DFT results

Compound & Symmetry & System & Functional & Result \\
\hline
(0001)-oriented MgSnP surface & No. 166 & d_slab = 9.1 Å & r²SCAN & ⟨dNN⟩ 2.550 Å; film thickness (nucleus to nucleus) 6.299 Å; minimum interatomic distance 2.535 Å \\
Au2InSn & - & (100) film, film thickness ca. 8 Å, Miller–Bravais indices {11-20} in the hexagonal parent, Ag substitution at the outermost In positions & GGA-PBEsol & ⟨dNN⟩ 2.764 Å; vertical distance between the top and bottom atoms 7.020 Å; first-neighbor distance from a substitutional site to the film's host atoms 2.762 Å \\